First-principles data

At the transition-state theory on HSE06-D3(BJ)//r2SCAN+rVV10 level, the reaction PCl3 → PCl2* + Cl* on clean p(2×2)-reconstructed Si₀.₅Ge₀.₅(100) surface with asymmetric dimers (surface cell area 1.22 nm², p = 10 Pa) (remark: r2SCAN+rVV10 missed its lab check on sticking probabilities; an upper limit; no saddle was found; one random arrangement of the alloy) shows a log10 of the reaction probability per collision (250 °C) of 0.0.

At the DFT-PBEsol level, the band of the rock of NH2 bonded to two Hf (4 modes per cell) on aminated monoclinic HfO2(001), with 3.8 bridging NH2 and 3.8 bridging OH per nm² (1.1 nm² per periodic cell) (remark: such values missed their lab check in r2SCAN+rVV10) shows a harmonic wavenumber (intensity-weighted mean) of 560 cm-1.

According to LAK on r2SCAN geometries, an O atom (bonded to 2 Ga and 1 Zn; 3.49 Å from the defect) at interstitial H (charge -1; as H on metal; nearest metals Zn at 1.7 Å, Zn at 1.8 Å, Zn at 2.9 Å, In at 3.0 Å and Ga at 3.6 Å) in low-density amorphous structure of InGaZnO₄ at 5.24 grams per cubic centimetre (remark: such values missed their lab check; a learned potential made the glass; usually not the lowest form at this charge; includes a lasting rearrangement of the glass) has a quadrupole coupling C_Q of ¹⁷O of 4.78 MHz.

At the DFT-r2SCAN level, an O atom (bonded to 2 Ga and 1 Zn at 1.80 to 2.01 Å) in non-crystalline In–Ga–Zn oxide with [In]:[Ga]:[Zn] = 2:2:1 (defect-free, melt-quenched sample 4) (remark: such values missed their lab check; a learned potential made the glass; the sign means little, as η is near 1) shows a quadrupole coupling C_Q of ¹⁷O of 3.63 MHz and a field-gradient asymmetry η of 0.96.

At the r2SCAN+rVV10 level, SOCl₂ on NH-terminated TiN(111), with 1 ML NH in the next-layer N sites (molecular adsorbate, areal density 1.08 nm⁻²) (remark: an idealized termination; at best metastable, as a reacted form is lower in r2SCAN+rVV10; a bond of the surface opens) shows a net Bader charge on the adsorbate of -1.32 e and a work function change on adsorption of 2.65 eV.

At the transition-state theory on RPBE with r2SCAN+rVV10's prefactor level, Fe_1 on Mo(110) (remark: the same calculation in r2SCAN+rVV10 missed its lab check on barriers) shows a rate per path of hopping in the easiest direction (25 °C) of 400000 s⁻¹, a rate per path of hopping in the easiest direction (100 °C) of 8.7e+06 s⁻¹, a rate per path of hopping in the easiest direction (250 °C) of 2.9e+08 s⁻¹ and a rate per path of hopping in the easiest direction (400 °C) of 2e+09 s⁻¹.

At the TASK level, H-decorated In vacancy near the interface of amorphous HfO₂ on amorphous In₃GaZn₂O₈ (distance from interface 1 into the amorphous In₃GaZn₂O₈: 3.2 Å) (remark: one site in one model; the glass itself may hold the carrier; the same calculation in HSE06 missed its lab check) shows a transition level above valence band of amorphous In3GaZn2O8 (0/-2) of 0.35 eV.

According to ωB97X-D3(BJ), gaseous SeH(SiH3)⁻ (doublet, anion of: hydrido(silyl)selenium) (remark: the ion is at best metastable) has a Se-H distance (center to ligand) of 1.463 Å, a Se-Si distance of 2.688 Å and a H-Se-Si angle of 93 degrees.

At the optB88-vdW//r2SCAN+rVV10 level, the reaction [CH3O3S]* + Ru(tmm)(CO)3 → [CH3O3S]Ru(tmm)(CO)2* + CO (Ru(tmm)(CO)3 = tricarbonyl(trimethylenemethane)ruthenium) at a full inhibitor layer of methanesulfonic acid (bound by MeSO3H + NH2* → CH3SO3* + NH3; 3.4 per nm²) on amorphous Si3N4 with 4.3 NH2 and 4.3 NH per nm² (1.16 nm² cell) (remark: not checked against measurements; an unconfirmed saddle; its edge-sharing tetrahedra may be unusually reactive; one patch of a glass that a learned potential made; the slab has a lower form) shows a transition-state energy (relative to the separated reactants) of 1.08 eV and an activation barrier (from the adsorbed state) of 1.89 eV.

At the r2SCAN+rVV10//rev-vdW-DF2 level, the reaction Co(CH2CCH2)(CO)3* → Co(CO)3* + CH2CCH2* on Co(0001) (remark: this method puts whole depositions too far uphill; its magnetic state may differ from rev-vdW-DF2's; a ligand is bound by another atom than usual; the program warned about an electronic state) shows a reaction energy (each species adsorbed separately) of 0.11 eV.

According to DFT-r2SCAN, w-GaN:Sc with Sc at 50% of cation sites ((0001) thin film under +1% biaxial strain, one quasirandom Ga₂₄Sc₂₄N₄₈ supercell, monodomain state) (remark: the same calculation in r2SCAN+rVV10 missed its lab check) has a piezoelectric constant d33,f of a clamped film (along its normal) of 22.25 pm/V.

At the r2SCAN+rVV10 level, tetragonal HfO₂ (P42/nmc) whose O sites are 3.12% vacant, uncompensated (lattice-matched to the (111) plane of the polar phase at 0% biaxial strain, in its own lowest-energy orientation, Hf₃₂O₆₂ supercell) shows a mean Bader charge of Hf of 2.66 e and a mean Bader charge of O of -1.37 e.

According to DFT-HSE06, P21/c monoclinic ZrO₂ with 12.5% La and 6.25% Ce cation-site substitution and 3.12% compensating O-site vacancies (fully relaxed, single Zr₂₆La₄Ce₂O₆₂ SQS) (remark: not checked against measurements) has a shortest edge of the pseudocubic cell of 5.243 Å, a middle edge of the pseudocubic cell of 5.275 Å and a longest edge of the pseudocubic cell of 5.382 Å.

According to ωB97M-V//r2SCAN+rVV10, HexSH adsorbed on amorphous Si2N2O with 1.7 NH2, 3.4 OH and 3.4 NH per nm² (molecular adsorbate, areal density 0.85 nm⁻²) (remark: not checked against measurements; one small patch, and a learned potential made the glass; the surface is metastable, as it has a lower form) has an adsorption energy (negative if bound) of -0.82 eV.

According to rev-vdW-DF2//r2SCAN+rVV10, the etch step (*Si)SiF3 + F(g) → *Si• + SiF4(g) (F• breaking the last Si-Si back bond; once the site has reacted with 2 F2) on (2×1)-reconstructed Si(100) carrying one F on every dimer atom (1.18 nm² slab cell) (remark: not checked against measurements; its electronic state is in doubt) has a reaction energy (from the separated reactants to the adsorbed products, before desorption) of -4.88 eV and a desorption energy of the gaseous product of 0.34 eV.

According to ωB97X-D3(BJ), the gas-phase oxidative addition Ru(tmm)(CO)2 + SiH2Cl2 → Ru(SiH2Cl)(tmm)Cl(CO)2 (tmm: trimethylenemethane) has an activation entropy at 298 K and 1 bar (from separated reactants, singlet path) of -190.3 J/(mol K) and a zero-point contribution to the activation enthalpy (from separated reactants, singlet path) of 5.8 kJ/mol.